DFT results

| crystal | symmetry | functional | mean electron mass [m_e] |
|---|---|---|---|
| SnSb₂Te₄ | R-3m | HSE06+SOC | 0.09 |
| PtCrHfO₆ | P4₂nm | r²SCAN | 3.50 |
| Li₅Nb₆O₁₈ | P1 | r²SCAN | 29.00 |
| Ba₄OSe₃ | Pmm2 | r²SCAN+rVV10 | 0.45 |
| Zn₂Ti₃O₈ | C2/m | r²SCAN | 1.70 |
| ilmenite cobalt metatitanate | - | r²SCAN+U | 6.10 |
| Cs₅FeO₄ | P2₁/c | r²SCAN+U+rVV10 | 0.56 |
| InGa₂Cl₇ | Pna2₁ | r²SCAN+rVV10 | 2.90 |